DFT (r2SCAN) run on BCrTa (Pnma, #62) finished: reflectance at 450 nm = 52 %, reflectance at 550 nm = 53 %, reflectance at 633 nm = 53 %, reflectance at 650 nm = 53 %
DFT (r2SCAN) run on InN3Zr4 (P63/mmc, #194) finished: reflectance at 450 nm = 58 %, reflectance at 550 nm = 66 %, reflectance at 633 nm = 62 %, reflectance at 650 nm = 62 %
DFT (r2SCAN) run on In3IrSr (Imma, #74) finished: reflectance at 450 nm = 49 %, reflectance at 550 nm = 47 %, reflectance at 633 nm = 52 %, reflectance at 650 nm = 52 %
DFT (r2SCAN) run on Sr2Mg17 (P63/mmc) finished: reflectance at 450 nm = 84 %, reflectance at 550 nm = 82 %, reflectance at 633 nm = 82 %, reflectance at 650 nm = 82 %
DFT (r2SCAN) run on AuPtRh2Sc4 (R-3m, #166) finished: reflectance at 450 nm = 28 %, reflectance at 550 nm = 45 %, reflectance at 633 nm = 60 %, reflectance at 650 nm = 61 %
DFT (r2SCAN) run on Rh2Sn2Zn3 (P63/mmc, #194) finished: reflectance at 450 nm = 47 %, reflectance at 550 nm = 46 %, reflectance at 633 nm = 44 %, reflectance at 650 nm = 44 %
DFT (r2SCAN) run on Ge2Sr2Zn (C2/m, #12) finished: reflectance at 450 nm = 56 %, reflectance at 550 nm = 48 %, reflectance at 633 nm = 47 %, reflectance at 650 nm = 47 %
DFT (r2SCAN) run on Co3Pt (Cmmm, #65) finished: reflectance at 450 nm = 63 %, reflectance at 550 nm = 62 %, reflectance at 633 nm = 63 %, reflectance at 650 nm = 64 %